DD-r2SCANH with spin-orbit coupling run on rhombohedral SnCuF3 [R3m, No. 160] finished: bandgap difference (lowest direct − fundamental, DD-r2SCANH) = 0.37 eV
r2SCAN+rVV10 run on hexagonal CoKBr3 [P63/mmc, No. 194] finished: net magnetization = 0.0 μB per atom
DFT-r2SCAN run on KCuSe [I4/m] finished: calculated E_gap = 0.1 eV
DFT-r2SCAN run on tetragonal MoTaBa2O6 [P42/mmc, No. 131] finished: mass density = 7.84 g/cm^3, energy relative to competing phases = 22 meV per atom, cohesive energy = 6.44 eV per atom, DOS at the Fermi level = 0.12 per eV per atom
HSE06+D3 run on AgHgSI [Pmma] finished: calculated E_gap = 2.4 eV
DFT-r2SCAN run on monoclinic Cs2As4O7 [C2, No. 5] finished: phonon frequency ω of the strongest Raman-active mode with ω > 50 cm⁻¹ = 832 cm-1, dS/dΩ of the strongest Raman line with ω > 50 cm⁻¹ = 70.5 10⁻⁹ per cm and steradian, combined scattering efficiency of all Raman peaks above 50 cm⁻¹ (longitudinal optical phonons omitted) = 500.7 10⁻⁹ per cm and steradian, integrated intensity of the strongest Raman peak relative to the total above 50 cm⁻¹ (LO modes excluded) = 14 %, maximum zone-center phonon frequency without the nonanalytic correction = 832 cm-1
DFT-PBE run on hexagonal K3Ta3O12B2 [P-62m, No. 189] finished: net magnetization = 0.0 μB per atom
DFT-r2SCAN run on rhombohedral TiLuO3 [R32, No. 155], no spin finished: cell volume per atom = 12 Å³ per atom
DFT-r2SCAN run on half-Heusler lithium zinc phosphide finished: ε_elec from r2SCAN = 8.77
r2SCAN+rVV10 run on rhombohedral NbKI3Br3 [R3m, No. 160] finished: cell volume per atom = 40 Å³ per atom
DFT-r2SCAN run on Pb3WO5I2 [Cmcm] finished: enthalpy of formation = -1.6 eV per atom
DFT-r2SCAN run on rhombohedral Eu3(PO4)2 (europium(II) phosphate) [R-3m, No. 166] finished: cell volume per atom = 13 Å³ per atom